Calculated properties

According to r²SCAN+rVV10, the reaction O-H* + Ru(EtCp)2 → O-Ru(EtCp)* + EtCpH (Ru(EtCp)2 = bis(ethylcyclopentadienyl)ruthenium) at a full inhibitor layer of (3-aminopropyl)triethoxysilane (bound by APTES + H* → SiC7H18NO2* + C2H6O; 1.4 per nm²) on a-SiO$_{2}$ slab with 4.1 surface OH per nm² (1.45 nm² cell) (remark: an unconfirmed saddle; one patch of a glass that a learned potential made; the slab has a lower form) has a transition-state H–C distance (reacting atoms) of 1.17 angstrom, a transition-state Ru–O distance (reacting atoms) of 2.77 angstrom, a transition-state O–H distance (reacting atoms) of 1.63 angstrom, a r$_{TS}$(Ru–C), shortest of 5 reacting contacts of 2.17 angstrom and a reacting ruthenium–carbon distance at the transition state, longest of 5 of 2.42 angstrom.